First-principles data

formula, symmetry, case, theory, result
Zn5Be4Fe3Si6O24, P1, transition: Curie, HSE06 fit to orders, MFA Curie temperature from a fit to magnetic orderings calculated with HSE06 3 K; HSE06 Weiss constant from a fit to ordered spin states -3 K
ilmenite-type NiMnO₃, -, transition: Curie, HSE06 fit to orders, MFA Curie temperature from a fit to magnetic orderings calculated with HSE06 296 K; HSE06 Weiss constant from a fit to ordered spin states -225 K; magnon bandwidth from HSE06 energy mapping 78 meV; magnon stiffness by total-energy mapping with HSE06 554 meV Å²